{"compound": "K₂LiBO₃", "space_group": "C2, No. 5", "system": "substitutional zinc impurity at the boron site, 1/4 substitution", "method": "hybrid DFT (HSE06)", "computed widest band gap in the vicinity of the Fermi level [eV]": 3.252, "computed energy gap between occupied and unoccupied states [eV]": 1.475, "net spin magnetization integrated over the cell [μB]": 1, "largest atomic spin magnetic moment [μB]": 0.412}
{"compound": "LiNbO3-type zinc metastannate", "space_group": "R3c, No. 161", "system": "substitutional silicon impurity at the tin site, 1/8 substitution", "observed": "undoped ZnSnO3 (R3c): band gap = 3.4 eV", "method": "LC-ωPBE", "computed widest band gap in the vicinity of the Fermi level [eV]": 8.576, "computed energy gap between occupied and unoccupied states [eV]": 8.576}